A Ga atom (bonded to 5 O; 3.39 Å from the defect) at an O vacancy holding two H (charge 0; as two H on metals; the missing O was bonded to 1 In, 1 Ga and 1 Zn; nearest metals Ga at 1.9 Å, Zn at 2.3 Å, In at 2.5 Å, Ga at 2.8 Å and Ga at 3.1 Å) in a-InGaZnO$_{4}$ was studied in HSE06 on r²SCAN geometries (remark: such values missed their lab check; a learned potential made the glass; includes a lasting rearrangement of the glass), where its nuclear quadrupole coupling constant C_Q of ⁷¹Ga equals -18.9 MHz.